We ran rev-vdW-DF2 on the band of the antisymmetric Mo-Cl stretch of Cl bonded to Mo (the higher in wavenumber of 2 such; one mode per cell) at the reacting site after the step O-MoCl4* + SiH4 → O-MoHCl3* + SiH3Cl (earlier: MoCl5 binds at O-H and loses Cl as HCl) on Q³ α-cristobalite SiO2(101) surface (4.9 SiOH nm⁻²) (supercell cross-section 1.6 nm²) (remark: such values missed their lab check in r2SCAN+rVV10; the product may have lower forms; less sure, as it couples to atoms that were held) and found that its harmonic vibrational wavenumber ν̃ is 402 cm⁻¹. When a La_Hf-N_O pair in m-hafnium oxide (charge -1, spin 1/2, on the O site with 4 Hf at a mean 2.20 Å, about C1 symmetry, nucleus: N with 3 Hf at 2.17 to 2.24 Å and 1 La at 2.42 Å, part of the defect and with the most spin) is calculated with DD-PBE0 on HSE06 geometries (remark: this charge is never the stable one), the isotropic hyperfine parameter A_iso of ¹⁴N is 18.7 MHz, the ¹⁴N anisotropic hyperfine constant b (A∥ = a + 2b) is 36.6 MHz, the ¹⁴N nuclear quadrupole coupling constant is 5.72 MHz and the integrated spin magnetization in the atom's Voronoi volume is 0.804 electrons.